a short-circuited asymmetric capacitor of tetragonal BaTiO3 (001) (P4mm) on SrRuO3(001) with SrO termination, topped by Au(001) (17 cation planes, TiO2-terminated, cubic perovskite SrRuO3 and fcc Au electrodes strained to the film, abrupt single-domain model, P down after spontaneous switching from P up) was studied in PBEsol on r2SCAN+rVV10 geometries (remark: the same calculation in HSE06 missed its lab check; sensitive to the k-mesh; a band edge is near the Fermi level in r2SCAN+rVV10, so carriers may spill into the film), where its φBn at the interface where P points from the electrode into the film equals 0.09 eV, its conduction-band offset from the electrode Fermi level (P toward the interface) equals 0.00 eV, its hole injection barrier at the electrode from which the polarization points away equals 1.73 eV and its φBp at the interface where P points from the film into the electrode equals 1.83 eV.
a shorted capacitor of polar (Pca21) Hf0.5Zr0.5O2 (001) between Ti-ended TiN(111) electrodes (8 cation planes thick, ordered alloy, rock-salt TiN strained to fit the film, abrupt single-domain model, polarization counted from cubic fluorite, with 1/2 N added for each outermost cation at its top interface, polarized away from the top interface) was studied in HSE06 band edges on the r2SCAN+rVV10 line-up (remark: this method missed its lab check; the film became distorted at an interface), where its conduction-band offset from the electrode Fermi level (P toward the interface) equals 0.79 eV.
Within LDA on r2SCAN+rVV10 geometries, a wurtzite-phase ZnO (0001) layer between two grounded Hf (0001) contacts (8 cation monolayers (ML), hcp Hf lattice-matched to the film by strain, one domain) (remark: the same calculation in HSE06 missed its lab check; an interface reacted; sensitive to the k-mesh; a band edge is near the Fermi level in r2SCAN+rVV10, so carriers may spill into the film) is found to have a φBn at the interface where P points from the electrode into the film of -0.44 eV, a conduction-band offset from the electrode Fermi level (P toward the interface) of -0.22 eV, a hole injection barrier at the electrode from which the polarization points away of 1.19 eV and a φBp at the interface where P points from the film into the electrode of 0.97 eV.
Within RPBE on r2SCAN+rVV10 geometries, a shorted FeCAP made of (001)-oriented Pca21 HfO2 and Mo(110) electrodes (8 cation planes thick, bcc Mo strained to fit the film, abrupt single-domain model, polarization counted from cubic fluorite, with 1/2 H added for each outermost cation at its top interface, polarized away from the top interface) (remark: the same calculation in HSE06 missed its lab check) is found to have a φBn at the interface where P points from the electrode into the film of 1.67 eV, a conduction-band offset from the electrode Fermi level (P toward the interface) of 2.20 eV, a hole injection barrier at the electrode from which the polarization points away of 2.91 eV and a φBp at the interface where P points from the film into the electrode of 2.38 eV.
an MFM capacitor of tetragonal (P4mm) PbTiO3 (001) with its Ru-terminated RuAl(001) top and bottom electrodes shorted (16 cation planes thick, TiO2 bottom and PbO top terminations, RuAl electrodes in the CsCl structure coherently strained to the film, atomically sharp monodomain model, upward polarization (toward the top interface)) was studied in HSE06 band edges on the r2SCAN+rVV10 line-up (remark: this method missed its lab check; the electrode is strained by up to 8.0%), where its φBn at the interface where P points from the electrode into the film equals 1.26 eV, its conduction-band offset from the electrode Fermi level (P toward the interface) equals 0.99 eV, its hole injection barrier at the electrode from which the polarization points away equals 1.68 eV and its φBp at the interface where P points from the film into the electrode equals 1.94 eV.
Within LDA on r2SCAN+rVV10 geometries, an MFM capacitor of tetragonal (P4mm) KNbO3 (001) with its Co-terminated CoAl(001) top and bottom electrodes shorted (16 cation planes thick, ending in NbO2 below and KO above, CsCl-type CoAl strained to fit the film, abrupt single-domain model, polarized toward the top interface, reached by spontaneous reversal from the opposite polarity) (remark: the same calculation in HSE06 missed its lab check; sensitive to the k-mesh; carriers spilled into the film in r2SCAN+rVV10, so barriers and fields reflect a pinned band edge, not the interface) is found to have a φBn at the interface where P points from the electrode into the film of 0.23 eV, a conduction-band offset from the electrode Fermi level (P toward the interface) of -0.23 eV, a hole injection barrier at the electrode from which the polarization points away of 1.29 eV and a φBp at the interface where P points from the film into the electrode of 1.75 eV.
Within RPBE on r2SCAN+rVV10 geometries, an MFM capacitor at 0 V (ferroelectric: tetragonal P4mm PbZr0.5Ti0.5O3 (001), both electrodes: Ni (001)) (16 cation planes thick, ending in (Zr,Ti)O2 below and PbO above, ordered alloy, fcc Ni strained to fit the film, single domain, polarized toward the top interface) (remark: the same calculation in HSE06 missed its lab check) is found to have a φBn at the interface where P points from the electrode into the film of 1.32 eV, a conduction-band offset from the electrode Fermi level (P toward the interface) of 0.90 eV, a hole injection barrier at the electrode from which the polarization points away of 1.17 eV and a φBp at the interface where P points from the film into the electrode of 1.60 eV.
Within PBEsol on r2SCAN+rVV10 geometries, a shorted capacitor of polar (Pca21) Hf0.5Zr0.5O2 (111) between Rh(111) electrodes (6 cation planes thick, ordered alloy, fcc Rh strained to fit the film, abrupt single-domain model, polarization counted from cubic fluorite, with 1/2 N added for each outermost cation at its top interface, polarized toward the top interface) (remark: the same calculation in HSE06 missed its lab check) is found to have a φBn at the interface where P points from the electrode into the film of 1.82 eV, a conduction-band offset from the electrode Fermi level (P toward the interface) of 2.02 eV, a hole injection barrier at the electrode from which the polarization points away of 2.22 eV and a φBp at the interface where P points from the film into the electrode of 2.02 eV.
Within spin-polarized r2SCAN+rVV10 on geometries relaxed without spin, a short-circuited VN(001)/PbZr0.5Ti0.5O3(001)/VN(001) heterostructure with PbZr0.5Ti0.5O3 in the tetragonal P4mm phase (17 cation planes thick, ending in PbO, ordered alloy, rock-salt VN strained to fit the film, abrupt single-domain model) (remark: the same calculation in HSE06 missed its lab check; carriers spilled into the film in r2SCAN+rVV10, so barriers and fields reflect a pinned band edge, not the interface) is found to have a φBn at the interface where P points from the electrode into the film of -0.06 eV, a conduction-band offset from the electrode Fermi level (P toward the interface) of 0.62 eV, a hole injection barrier at the electrode from which the polarization points away of 2.86 eV and a φBp at the interface where P points from the film into the electrode of 2.18 eV.
Within RPBE on r2SCAN+rVV10 geometries, a shorted capacitor of polar (Pca21) HfO2 (001) between Ti-ended TiN(111) electrodes (8 cation planes thick, rock-salt TiN strained to fit the film, abrupt single-domain model, polarization counted from cubic fluorite, with 1/2 O removed and 1/2 F added for each outermost cation at its top interface, polarized away from the top interface) (remark: the same calculation in HSE06 missed its lab check) is found to have a φBn at the interface where P points from the electrode into the film of 1.23 eV, a conduction-band offset from the electrode Fermi level (P toward the interface) of 1.22 eV, a hole injection barrier at the electrode from which the polarization points away of 3.34 eV and a φBp at the interface where P points from the film into the electrode of 3.35 eV.